Simulation summary

compound; space group; system; method; theoretical band gap [eV]; experiment
CuAu-ordered copper indium sulfide; -; -; HSE06; 1.3; CuInS2 (chalcopyrite): band gap 1.5 eV (direct, rounded value)
CaPd2GeSi; I4mm; -; HSE12+SOC; 0.0; -
BaSrZnCd3Al2Si2; P1; -; HSE06; 0.0; -
lanthanum lutetium oxide; Pnma; [100] axis strained by +2%, remaining dimensions unchanged; HSE06; 6.2; unstrained LaLuO3 (perovskite, Pnma): optical gap 5.6 eV